First-principles data

TaNO(110) (C2/m), 7.4 Å film by PBEsol -> electron affinity 4.1 eV
rhombohedral lanthanum aluminate, Cd_Al, 1 in 8 by SCAN -> net spin moment of the cell 1 μB, largest spin moment on one atom 0.108 μB
ScInO3(11-20) (R3c), 5.4 Å film by r²SCAN -> electron affinity 4.3 eV
tin monophosphide(11-20) (P-3m1), 4.2 Å film by PBE -> surface energy 0.4 J/m²
RuCuAl4 (P4/mmm) by LDA -> density of states within about 0.4 eV of the Fermi level 0.384 states/eV per atom
Pt6Si2Ge (P-6) by SevenNet-0 (machine-learned potential) -> energy of formation -0.5 eV per atom
RbSrCO3F(11-20) (P-6m2), 7.9 Å film by PBEsol -> surface energy 0.5 J/m²
ordered Si0.5Ge0.5(100) (C2/m), 12.8 Å film, hydrogen-capped by PBE0@PBE -> ionization potential 5.2 eV
ZrSi2N4 (P21/m) by r²SCAN (remark: doubtful) -> hole mass (harmonic mean over directions) 1.518 m_e
ordered ScSbSe2Te0.75S0.25, atomically thin sheet by LDA (remark: doubtful) -> electron affinity 4.1 eV
ordered Ga0.5Al0.5P0.5As0.5 (P3m1), neutral As_i, 36-atom cell by r²SCAN -> net spin moment of the cell 1 μB, largest spin moment on one atom 0.221 μB
TiGeO4 (P21/c), (001) surface, 7.4 Å film by TPSS (remark: doubtful: it includes the strain energy of another functional's geometry) -> surface energy 1.2 J/m²